Relaxed structures from a DFT study of the Al vacancy at the perfect basal screw dislocation in AlN (P63mc)

They can include metastable forms and reference structures, such as a clean host or a free molecule. Learned potentials proposed many of the starting structures, and made any amorphous part.

The defect in the dipole's cell (Al287N288, net moment 3 μB), relaxed in r2SCAN:
575
Lattice="16.2484 -14.9327 1.5532 16.1962 14.9327 -1.5536 0 0 12.4276" pbc="T T T"
N 22.717 7.2 -0.69
Al 10.13 7.763 -0.597
Al 20.929 7.776 -0.486
N 20.932 9.673 -0.462
Al 11.931 10.242 -0.455
N 20.93 4.731 -0.368
Al 11.944 5.282 -0.382
N 11.927 7.178 -0.437
N 17.327 7.182 -0.365
Al 15.532 7.768 -0.359
N 15.532 9.664 -0.366
Al 17.326 10.256 -0.361
N 15.543 4.689 -0.272
Al 17.334 5.286 -0.283
N 17.321 12.152 -0.296
Al 15.528 12.74 -0.274
N 11.929 2.191 -0.156
Al 20.976 2.85 -0.168
N 17.33 2.2 -0.094
Al 15.539 2.792 -0.117
N 15.566 -0.293 0.132
Al 17.355 0.302 0.118
N 21.011 -0.254 0.232
Al 11.959 0.289 0.164
N 25.602 2.07 0.159
N 3.772 2.199 0.176
Al 29.045 2.789 0.151
N 17.355 -2.779 0.303
Al 15.562 -2.192 0.273
N 11.965 -2.795 0.358
Al 20.978 -2.166 0.411
N 10.2 -0.309 0.352
Al 22.799 0.447 0.37
Al 10.177 -2.195 0.5
Al 7.443 2.787 0.515
N 10.166 -5.263 0.61
Al 22.76 -4.671 0.638
N 22.757 -2.771 0.623
N 7.44 4.683 0.581
Al 25.445 5.275 0.551
N 26.381 -5.269 0.93
Al 6.536 -4.68 0.925
N 23.657 4.869 0.922
N 9.214 7.17 0.94
Al 23.641 7.736 0.856
N 6.522 -2.777 0.954
Al 26.389 -2.2 1.044
Al 9.225 5.27 0.954
N 20.021 7.191 1.092
Al 12.836 7.765 1.123
N 12.837 9.658 1.105
Al 20.025 10.253 1.109
N 28.176 -2.797 1.187
Al 4.732 -2.202 1.165
N 26.392 -0.312 1.186
N 9.178 2.186 1.239
N 12.85 4.687 1.198
Al 20.027 5.301 1.189
N 14.631 7.177 1.195
Al 18.227 7.774 1.179
N 18.228 9.668 1.184
Al 14.63 10.251 1.188
Al 6.481 0.322 1.297
N 18.238 4.696 1.28
Al 14.641 5.281 1.263
N 14.626 12.147 1.263
Al 18.225 12.74 1.265
N 4.719 -0.303 1.365
N 31.772 -0.295 1.419
Al 1.115 0.301 1.448
Al 28.153 0.297 1.373
N 20.03 2.203 1.413
Al 12.842 2.792 1.383
Al 18.232 2.796 1.431
N 14.63 2.196 1.45
N 14.642 -12.738 1.651
Al 18.239 -12.136 1.687
N 12.876 -0.301 1.732
N 18.264 -0.293 1.696
Al 14.655 0.295 1.665
Al 20.057 0.302 1.734
N 28.088 2.198 1.678
N 18.256 -10.237 1.831
Al 14.661 -9.653 1.834
N 14.661 -2.787 1.841
Al 18.26 -2.194 1.848
Al 4.681 2.805 1.771
Al 26.252 2.812 1.828
N 12.869 -10.248 1.887
Al 20.047 -9.642 1.924
N 14.657 -7.757 1.905
Al 18.253 -7.164 1.929
N 18.257 -5.27 1.925
Al 14.66 -4.683 1.915
N 20.047 -2.794 1.942
Al 12.869 -2.197 1.884
Al 9.222 0.272 1.898
N 6.435 2.175 1.933
N 20.049 -7.748 2.019
Al 12.862 -7.169 1.974
N 12.867 -5.275 1.992
Al 20.053 -4.686 1.998
N 23.688 -0.253 2.047
N 9.254 -7.748 2.139
N 9.237 -2.782 2.096
N 26.356 4.682 2.067
Al 6.505 5.269 2.123
Al 23.668 -7.172 2.24
N 23.674 -5.269 2.215
Al 9.245 -4.685 2.183
Al 23.668 -2.176 2.185
N 22.721 7.16 2.448
N 7.454 -5.278 2.452
Al 25.465 -4.679 2.469
Al 7.455 -2.192 2.495
Al 22.732 5.235 2.518
Al 10.131 7.76 2.508
N 25.45 -2.776 2.555
N 10.158 4.682 2.555
Al 20.934 7.766 2.626
N 20.937 9.665 2.645
N 3.819 -2.783 2.719
N 7.501 -0.296 2.705
N 20.928 4.691 2.749
Al 11.944 5.281 2.724
N 11.928 7.177 2.669
N 17.326 7.181 2.741
Al 15.532 7.768 2.747
N 15.532 9.663 2.74
Al 11.931 10.244 2.65
Al 17.326 10.256 2.746
Al 29.081 -2.195 2.765
Al 25.417 0.302 2.754
Al 10.154 2.795 2.78
N 15.54 4.688 2.833
Al 17.331 5.285 2.823
N 17.322 12.151 2.81
Al 15.529 12.74 2.83
N 29.08 -0.297 2.907
N 2.023 -0.294 2.975
Al 3.806 0.308 2.966
Al 30.862 0.297 2.987
N 11.929 2.19 2.95
N 17.321 2.197 3.007
Al 15.531 2.791 2.987
Al 20.822 2.815 2.968
N 17.337 -12.734 3.214
Al 15.547 -12.142 3.22
N 15.56 -0.297 3.236
Al 17.347 0.296 3.222
N 22.444 1.996 3.234
Al 29.032 2.791 3.241
Al 11.959 0.288 3.27
N 3.772 2.199 3.281
N 15.56 -10.245 3.372
Al 17.352 -9.649 3.391
N 17.354 -2.786 3.408
Al 15.56 -2.195 3.379
N 20.895 -0.373 3.351
N 25.37 2.184 3.41
N 20.956 -10.229 3.477
Al 11.953 -9.66 3.466
N 11.952 -7.76 3.531
N 17.351 -7.755 3.472
Al 15.556 -7.167 3.461
N 15.56 -5.272 3.469
Al 17.354 -4.682 3.47
N 11.964 -2.797 3.464
Al 20.927 -2.243 3.52
N 10.2 -0.31 3.458
Al 22.673 0.17 3.543
Al 20.958 -7.166 3.59
N 20.962 -5.266 3.576
Al 11.96 -4.689 3.552
Al 10.176 -2.196 3.605
Al 7.444 2.788 3.622
Al 10.157 -7.17 3.687
N 10.164 -5.271 3.721
Al 22.757 -4.676 3.744
N 22.742 -2.771 3.73
N 7.44 4.684 3.687
Al 25.436 5.268 3.675
N 22.752 -7.763 3.767
N 26.383 -5.274 4.035
Al 6.537 -4.679 4.027
N 9.214 7.17 4.047
Al 23.641 7.758 3.967
N 6.523 -2.778 4.06
N 23.659 4.665 4.077
Al 9.226 5.27 4.061
Al 26.389 -2.193 4.15
N 20.02 7.185 4.199
Al 12.836 7.764 4.229
N 12.838 9.657 4.211
Al 20.026 10.252 4.215
N 28.178 -2.795 4.292
Al 4.732 -2.201 4.271
N 26.403 -0.307 4.29
N 9.179 2.186 4.345
Al 23.712 2.779 4.252
N 12.849 4.686 4.305
Al 20.02 5.296 4.303
N 14.631 7.177 4.301
Al 18.226 7.772 4.285
N 18.229 9.666 4.29
Al 14.632 10.25 4.294
Al 6.481 0.323 4.403
N 18.228 4.696 4.388
Al 14.64 5.28 4.37
N 14.631 12.145 4.369
Al 18.226 12.739 4.371
N 4.72 -0.303 4.471
N 31.774 -0.294 4.521
Al 28.169 0.286 4.479
Al 12.841 2.791 4.49
Al 1.117 0.301 4.553
N 14.629 2.195 4.559
N 19.949 2.184 4.553
Al 18.187 2.798 4.556
N 14.633 -12.736 4.749
Al 18.239 -12.136 4.791
N 12.874 -0.302 4.839
N 18.228 -0.306 4.813
Al 14.653 0.294 4.772
Al 20.007 0.287 4.842
N 28.148 2.186 4.792
N 18.255 -10.237 4.937
Al 14.656 -9.654 4.939
N 14.66 -2.788 4.948
Al 4.682 2.806 4.877
Al 26.385 2.798 4.948
N 12.862 -10.248 4.992
Al 20.047 -9.642 5.03
N 14.655 -7.758 5.012
Al 18.25 -7.167 5.036
N 18.251 -5.273 5.034
Al 14.659 -4.684 5.021
Al 12.867 -2.198 4.99
Al 18.244 -2.202 4.963
Al 9.223 0.272 5.004
N 6.436 2.175 5.04
N 20.047 -7.748 5.126
Al 12.86 -7.169 5.077
N 12.866 -5.276 5.097
Al 20.047 -4.695 5.119
N 20.032 -2.806 5.079
N 23.712 -0.332 5.149
N 9.238 -2.779 5.203
N 26.378 4.684 5.182
Al 6.506 5.268 5.23
N 9.238 -7.763 5.256
Al 23.668 -7.173 5.347
N 23.674 -5.268 5.321
Al 9.247 -4.68 5.289
Al 23.678 -2.219 5.312
N 22.725 7.167 5.549
N 7.454 -5.27 5.558
Al 25.472 -4.689 5.577
Al 7.455 -2.19 5.601
Al 22.724 5.267 5.639
Al 10.132 7.757 5.617
N 25.464 -2.792 5.664
N 10.157 4.682 5.662
Al 20.933 7.768 5.733
N 3.821 -2.784 5.825
N 7.502 -0.295 5.811
Al 11.944 5.28 5.832
N 11.929 7.176 5.776
N 17.326 7.182 5.849
N 15.533 9.662 5.847
N 20.937 9.666 5.751
Al 11.933 10.24 5.758
Al 29.086 -2.2 5.872
Al 25.442 0.271 5.854
N 22.642 2.157 5.94
Al 10.154 2.795 5.888
N 15.537 4.689 5.942
N 20.929 4.696 5.852
Al 17.328 5.288 5.933
Al 15.531 7.768 5.854
Al 17.328 10.254 5.852
N 17.325 12.15 5.917
Al 15.532 12.738 5.937
N 29.092 -0.304 6.014
Al 20.894 2.796 6.042
N 2.025 -0.295 6.08
Al 3.807 0.309 6.072
Al 30.872 0.294 6.093
N 11.93 2.191 6.059
N 17.304 2.196 6.132
Al 15.522 2.792 6.102
N 17.337 -12.734 6.318
Al 15.547 -12.142 6.32
N 15.55 -0.298 6.349
Al 17.333 0.297 6.338
N 20.936 -0.314 6.441
Al 11.96 0.289 6.378
N 3.773 2.2 6.387
Al 29.067 2.794 6.353
N 15.56 -10.244 6.476
Al 17.352 -9.649 6.498
N 17.347 -2.786 6.524
Al 15.555 -2.195 6.489
N 25.394 2.193 6.48
N 20.957 -10.228 6.584
Al 11.967 -9.647 6.575
N 11.954 -7.752 6.638
N 17.351 -7.754 6.581
Al 15.556 -7.165 6.567
N 15.558 -5.271 6.576
Al 17.352 -4.682 6.58
N 11.964 -2.796 6.571
Al 20.949 -2.21 6.626
N 10.2 -0.308 6.565
Al 22.7 0.31 6.555
Al 20.958 -7.17 6.7
N 20.962 -5.274 6.688
Al 11.961 -4.689 6.658
Al 10.177 -2.194 6.712
Al 7.443 2.788 6.729
Al 10.157 -7.168 6.792
N 10.164 -5.27 6.825
N 22.741 -2.788 6.844
N 7.44 4.684 6.795
Al 25.449 5.28 6.786
N 22.753 -7.764 6.875
Al 22.755 -4.685 6.856
N 26.386 -5.279 7.145
Al 6.535 -4.672 7.135
Al 23.644 7.769 7.071
N 6.522 -2.773 7.166
N 23.669 4.69 7.181
Al 9.226 5.269 7.169
N 9.215 7.169 7.156
Al 26.397 -2.2 7.255
Al 23.675 2.794 7.312
N 20.021 7.186 7.303
Al 12.837 7.763 7.336
N 12.84 9.655 7.319
Al 20.025 10.254 7.322
N 28.184 -2.8 7.399
Al 4.731 -2.199 7.378
N 26.42 -0.31 7.389
N 12.849 4.687 7.414
Al 20.022 5.293 7.404
N 14.631 7.177 7.409
Al 18.227 7.772 7.393
N 18.229 9.667 7.398
Al 14.633 10.248 7.401
Al 6.481 0.323 7.511
N 9.179 2.187 7.453
N 18.231 4.696 7.493
Al 14.639 5.281 7.48
N 14.634 12.143 7.476
Al 18.225 12.74 7.479
N 4.719 -0.302 7.578
N 31.781 -0.297 7.628
Al 28.184 0.286 7.581
N 19.993 2.198 7.64
Al 12.84 2.792 7.601
Al 1.121 0.3 7.659
N 14.627 2.196 7.674
Al 18.216 2.797 7.655
N 14.655 -12.739 7.859
Al 18.242 -12.135 7.896
N 12.873 -0.301 7.949
N 18.246 -0.297 7.915
Al 14.652 0.295 7.885
Al 20.028 0.308 7.945
N 28.16 2.189 7.889
N 18.256 -10.237 8.043
Al 14.666 -9.65 8.046
Al 4.681 2.805 7.985
Al 26.392 2.808 8.033
N 12.876 -10.244 8.098
Al 20.048 -9.642 8.138
N 14.658 -7.754 8.12
Al 18.254 -7.162 8.144
N 18.257 -5.267 8.142
Al 14.66 -4.681 8.13
N 14.66 -2.786 8.059
Al 12.867 -2.197 8.098
Al 18.252 -2.194 8.068
Al 9.223 0.273 8.111
N 6.435 2.175 8.147
N 20.048 -7.749 8.235
Al 12.864 -7.163 8.184
N 12.867 -5.271 8.205
Al 20.053 -4.681 8.225
N 20.044 -2.785 8.181
N 23.722 -0.296 8.218
N 9.239 -2.775 8.309
N 26.39 4.691 8.284
Al 6.505 5.269 8.338
N 9.242 -7.754 8.362
N 23.676 -5.272 8.431
Al 9.249 -4.675 8.395
Al 23.678 -2.193 8.402
Al 23.669 -7.174 8.456
N 22.726 7.185 8.647
N 7.455 -5.262 8.662
Al 25.47 -4.687 8.681
Al 7.455 -2.188 8.708
Al 22.73 5.289 8.736
Al 10.131 7.761 8.725
N 25.462 -2.789 8.763
N 10.157 4.682 8.77
Al 20.932 7.774 8.838
N 3.82 -2.782 8.931
N 7.502 -0.294 8.918
Al 25.454 0.28 8.941
Al 11.944 5.281 8.939
N 11.928 7.177 8.884
N 20.937 9.671 8.858
Al 11.935 10.239 8.865
Al 29.091 -2.203 8.978
N 22.671 2.183 8.987
Al 10.153 2.796 8.996
N 15.541 4.688 9.049
N 20.936 4.712 8.957
Al 17.331 5.286 9.039
N 17.325 7.182 8.955
Al 15.531 7.768 8.962
N 15.532 9.663 8.955
Al 17.326 10.256 8.959
N 17.322 12.152 9.025
Al 15.529 12.739 9.047
N 29.103 -0.307 9.116
Al 20.919 2.813 9.139
N 2.023 -0.294 9.19
Al 3.806 0.309 9.181
Al 30.881 0.294 9.198
N 11.929 2.191 9.167
N 17.329 2.2 9.237
Al 15.537 2.791 9.209
N 17.347 -12.735 9.425
Al 15.563 -12.14 9.427
Al 17.351 0.302 9.446
Al 29.088 2.796 9.447
N 15.563 -0.294 9.456
N 20.953 -0.294 9.544
Al 11.959 0.29 9.486
N 3.773 2.2 9.496
N 15.567 -10.242 9.583
Al 17.357 -9.646 9.605
N 17.355 -2.778 9.631
Al 15.561 -2.192 9.597
Al 22.717 0.336 9.636
N 25.417 2.2 9.559
N 20.956 -10.23 9.691
Al 11.977 -9.641 9.679
N 17.355 -7.75 9.688
N 11.959 -7.748 9.744
Al 15.561 -7.162 9.675
N 15.563 -5.267 9.684
Al 17.357 -4.675 9.688
N 11.964 -2.794 9.679
Al 20.959 -2.19 9.73
N 10.2 -0.307 9.673
Al 20.959 -7.163 9.807
N 20.966 -5.263 9.794
Al 11.963 -4.685 9.766
Al 10.177 -2.192 9.819
Al 7.442 2.788 9.837
Al 10.162 -7.16 9.898
N 10.166 -5.264 9.931
N 22.751 -2.769 9.945
N 7.44 4.683 9.902
Al 25.455 5.292 9.884
N 22.752 -7.764 9.983
Al 22.76 -4.671 9.96
Al 6.535 -4.669 10.242
Al 23.645 7.776 10.174
N 26.384 -5.272 10.252
N 6.522 -2.771 10.273
N 23.677 4.718 10.261
Al 9.225 5.271 10.275
N 9.214 7.171 10.262
Al 26.4 -2.208 10.35
Al 23.702 2.832 10.378
N 20.017 7.193 10.407
Al 12.836 7.764 10.444
N 12.838 9.656 10.428
Al 20.024 10.256 10.429
N 28.187 -2.802 10.505
Al 4.731 -2.199 10.485
N 26.434 -0.324 10.468
N 12.85 4.687 10.52
Al 20.021 5.301 10.507
N 14.631 7.177 10.516
Al 18.225 7.775 10.498
N 18.227 9.669 10.505
Al 14.631 10.25 10.509
Al 6.481 0.323 10.618
N 9.177 2.187 10.56
N 18.235 4.697 10.599
Al 14.642 5.28 10.586
N 14.628 12.146 10.584
Al 18.224 12.74 10.586
N 4.718 -0.301 10.685
N 31.774 -0.296 10.742
Al 28.194 0.282 10.679
Al 12.843 2.792 10.706
Al 1.117 0.301 10.77
N 14.631 2.197 10.776
N 20.039 2.215 10.755
Al 18.242 2.799 10.764
N 14.669 -12.739 10.96
Al 18.241 -12.136 11.007
N 18.271 -0.286 11.024
Al 14.656 0.297 10.989
N 28.2 2.182 10.974
N 12.876 -0.3 11.055
Al 20.062 0.324 11.062
Al 4.681 2.805 11.093
Al 26.45 2.801 11.071
N 12.881 -10.242 11.202
N 18.256 -10.237 11.151
Al 14.671 -9.648 11.153
Al 20.048 -9.642 11.245
N 14.661 -7.753 11.226
N 18.263 -5.262 11.248
Al 14.661 -4.68 11.236
N 14.662 -2.785 11.164
Al 12.869 -2.196 11.205
Al 18.263 -2.186 11.175
Al 9.222 0.272 11.219
N 20.049 -7.749 11.34
Al 12.867 -7.162 11.291
Al 18.256 -7.159 11.251
N 12.869 -5.271 11.312
Al 20.059 -4.669 11.332
N 20.058 -2.767 11.289
N 23.722 -0.27 11.335
N 6.435 2.175 11.254
N 9.239 -2.774 11.416
N 26.389 4.677 11.377
Al 6.505 5.269 11.444
N 9.247 -7.745 11.465
N 23.677 -5.267 11.535
Al 9.251 -4.673 11.502
Al 23.67 -2.17 11.511
Al 23.669 -7.17 11.561
N 7.458 -5.256 11.767
Al 25.468 -4.676 11.788
Al 7.454 -2.191 11.817
Al 22.723 5.291 11.82
N 25.46 -2.771 11.87
N 10.157 4.682 11.876
N 3.819 -2.781 12.038
N 7.501 -0.295 12.026
Al 25.471 0.231 12.008
N 22.757 2.243 12.016
Al 29.083 -2.199 12.089
Al 10.154 2.796 12.102
N 29.081 -0.302 12.236
N 2.022 -0.294 12.298
Al 3.805 0.308 12.288
Al 30.864 0.295 12.312
N 17.34 -12.734 12.536
Al 15.552 -12.142 12.543
N 15.563 -10.244 12.694
Al 17.355 -9.648 12.712
N 20.956 -10.229 12.798
Al 11.977 -9.645 12.785
N 11.959 -7.751 12.849
N 17.353 -7.752 12.793
Al 15.559 -7.164 12.783
N 15.563 -5.269 12.79
Al 17.356 -4.676 12.792
Al 20.96 -7.167 12.91
N 20.97 -5.271 12.895
Al 11.963 -4.686 12.874
Al 10.164 -7.159 13.004
N 22.754 -7.764 13.088
